formula & space group & system & method & remark & result \\
\hline
HfIn & P4/mmm, #123 & - & derived from Eliashberg theory (on r²SCAN's linear response, with PBEsol's spin-orbit correction) & - & depairing current density J$_{d}$ of the defect-free crystal 0.00 MA/cm² \\
Ba$_{6}$ZrS$_{8}$ & Fm$\bar{3}$m, #225 & - & HSE & - & V/N 32.9 Å³/atom \\
Cu$_{2}$CdSiSe$_{2}$S$_{2}$ & C2, #5 & - & r²SCAN's bands fitted to HSE06's (with spin-orbit coupling) & - & electronic band gap used (HSE06 hybrid functional, spin-orbit effects included) 1.85 eV \\
Ag$_{3}$(SO$_{4}$)F & P$\bar{4}$3m, #215 & - & HSE & - & computed minimum direct band gap 3.73 eV \\
Rb$_{2}$AgRhCl$_{6}$ & P$\bar{3}$m1, #164 & - & r²SCAN+rVV10 & - & ρ 3.70 g cm⁻³; energy relative to competing phases 21 meV atom⁻¹; cohesive energy per atom 3.31 eV per atom \\
Cu2GeTe3 & Imm2 & - & r²SCAN+rVV10 & - & total magnetic moment per atom 0.00 μ_B/atom \\
Al2SbAs & I-42d & - & HSE & - & computed minimum direct band gap 1.83 eV \\
Cu$_{6}$CrO$_{8}$Br & Fm$\bar{3}$m, #225 & - & r²SCAN+U & - & ρ 5.82 g cm⁻³; energy relative to competing phases 20 meV atom⁻¹; DOS at E$_{F}$ 0.03 per eV per atom \\
Ti$_{5}$Si$_{3}$N & P6$_{3}$/mcm, #193 & - & r²SCAN & - & incompressibility 172 GPa \\
SrMg$_{2}$N$_{2}$(20$\bar{2}$1) & P$\bar{3}$m1, #164 & - & r²SCAN & - & surface energy per unit area 1.05 J/m² \\
PtSnS & Pca2$_{1}$, #29 & - & r²SCAN & - & V/N 19.5 Å³/atom \\
Y$_{5}$GeS$_{4}$(310) & I4/m, #87 & - & r²SCAN & - & surface energy per unit area 0.73 J/m² \\
Ni$_{2}$V$_{2}$O$_{7}$(010) & P2$_{1}$/c, #14 & - & r²SCAN & - & ionization potential (IP) 7.52 eV \\
Ti$_{3}$NbC$_{4}$ & Pm$\bar{3}$m, #221 & - & G0W0@r²SCAN & - & G0W0 electron lifetime at 2 eV 10.5 fs; mean free path for inelastic scattering of 2 eV electrons at the G0W0 level 4.7 nm; mean free path for inelastic scattering of 5 eV electrons at the G0W0 level 1.7 nm; quasihole lifetime at 2 eV from one-shot GW 15.0 fs; inelastic mean free path (IMFP) of 2 eV holes from G₀W₀ 10.3 nm \\
CaMn$_{2}$O$_{4}$ & Pbcm, #57 & - & r²SCAN+U & - & Λ$_{50}$ (r2SCAN+U phonon BTE, 300 K) 23.7 nm; four-phonon scattering fraction for heat-carrying modes at 300 K from the Boltzmann transport equation with r2SCAN+U 11.1 % \\
SrY$_{2}$F$_{8}$(130) & C2/m, #12 & - & r²SCAN & - & surface energy per unit area 0.64 J/m² \\
NaLiMgCl4 & Imma & (121) surface & r²SCAN & - & surface energy per unit area 0.24 J/m² \\
Nb$_{2}$GeC MAX phase & - & - & r²SCAN & - & V/N 14.3 Å³/atom \\
Cu$_{3}$TeSe$_{4}$ & Cmmm, #65 & - & r²SCAN+rVV10 & - & mean imaginary relative permittivity ε″ due to interband transitions in the 800–2500 nm range 51.1; average C$_{abs}$/V of a small sphere in water (λ = 700–1350 nm) 3.6 μm² per μm³; average C$_{abs}$/V of a small sphere in water (λ = 400–700 nm) 20.8 μm² per μm³ \\
tetragonal MoB(112) & - & - & GGA-PBEsol & - & surface energy per unit area 3.00 J/m² \\
AgCu2AsTe4 & I-4 & temperature: 300 & r²SCAN+rVV10 & - & r2SCAN BTE 4ph share of heat-carrying phonon scattering at T = 300 K 19.0 %; κ-weighted median phonon MFP (r2SCAN, BTE, 300 K) 41.5 nm \\
zinc-blende GaSb & - & - & AMSET without the carriers' screening of phonons (r²SCAN's bands fitted to HSE06's, with spin-orbit coupling) & - & AMSET-predicted Seebeck coefficient α at n$_{h}$ = 10¹⁹ cm⁻³ and T = 600 K 304 μV K⁻¹; intrinsic hole–polar-phonon scattering rate at 600 K 10.2 per ps; relative contribution of polar optical phonons to hole scattering in the pure crystal at 600 K 67 %; σ (p = 10¹⁹ cm⁻³, 600 K, AMSET) 343 S/cm \\
PrMo$_{2}$Si$_{2}$C(001) & P4/mmm, #123 & - & r²SCAN & - & surface energy per unit area 1.60 J/m² \\
Ta2Pt3S8 & Pbam & - & r²SCAN+rVV10 & - & incompressibility 42 GPa \\
Hg$_{4}$Se$_{3}$S(120) & Pmn2$_{1}$, #31 & - & r²SCAN+rVV10 & perhaps lowered by a distortion & surface energy per unit area 0.25 J/m² \\
rock-salt TiN & Fm-3m & - & GGA-PBEsol & - & ω$_{log}$ 36.2 meV; intrinsic London penetration depth 32 nm; ξ$_{0}$ (clean limit) 71 nm; Fermi-surface variation of the superconducting energy gap Δ 41 %; twice the first moment of the Eliashberg function α²F(ω) 1252 meV² \\
CoZnGa & Pmmm, #47 & - & r²SCAN & - & computed band-gap energy 0.00 eV \\
RuRhGa$_{2}$ & Fm$\bar{3}$m, #225 & spin-orbit: if heavy & r²SCAN & - & ω$_{log}$ 16.7 meV; λ$_{ep}$⟨(ħω)²⟩ in r²SCAN, including any correction for spin–orbit coupling 61 meV² \\
Zn$_{2}$SiS$_{4}$ & I$\bar{4}$2m, #121 & - & Boltzmann equation in r²SCAN & - & r2SCAN BTE coherent share of κ$_{lat}$ at 300 K 0.74 %; r2SCAN anisotropy ratio (max/min) of the lattice thermal conductivity κ$_{L}$ at 300 K 1.39; lowest directional κ$_{L}$ at 300 K (r2SCAN) 11.76 W/mK; mode-averaged phonon linewidth normalized by frequency at 300 K with the r2SCAN meta-GGA 1.6 %; mean κ$_{lat}$ at T = 300 K obtained by solving the phonon Boltzmann equation with r2SCAN force constants 13.31 W/mK \\
Ti$_{5}$VC$_{3}$ & C2/m, #12 & - & r²SCAN & - & ρ 4.72 g cm⁻³; energy relative to competing phases 69 meV atom⁻¹; cohesive energy per atom 6.35 eV per atom; DOS at E$_{F}$ 0.51 per eV per atom \\
alpha-Zn$_{2}$V$_{2}$O$_{7}$ & - & - & HSE & - & computed band-gap energy 4.04 eV \\
YCuTe$_{2}$ & P2/m, #10 & - & Boltzmann equation in r²SCAN & - & r2SCAN BTE coherent share of κ$_{lat}$ at 300 K 9.02 %; r2SCAN Boltzmann-transport lattice thermal conductivity anisotropy (highest/lowest direction) at 300 K 1.81; lattice thermal conductivity along the least conductive direction at 300 K (BTE, r2SCAN) 1.32 W/mK; mean phonon Γ/ω at 300 K (r2SCAN BTE) 3.68 %; average lattice thermal conductivity at 300 K (r2SCAN) 1.8 W/mK \\